Calculated properties

1. hexagonal Ni3ZnSi2 in P6/mmm, hexagonal: r²SCAN K0 171 GPa